Computed values

Compound	System	Theory	Remark	Length of the new H-O bond in the product [Å]	Length of the new Ru-H bond in the product [Å]
amorphous SiO2 with 4.1 OH per nm², carrying the product of O-H* + Ru(EtCp)(dmpd) → O-Ru(EtCp)* + Hdmpd	reaction Ru(EtCp)* + H2 → RuH(EtCp)* + H* (with that H on an atom that held the fragment), 1.45 nm² periodic slab model	r²SCAN+rVV10	one patch of a glass that a learned potential made; the precursor's own reaction is doubtful; the product is barely a minimum; the reference surface isn't in its lowest form; the reference surface relaxed to a lower form; the slab has a lower form	1.04	1.70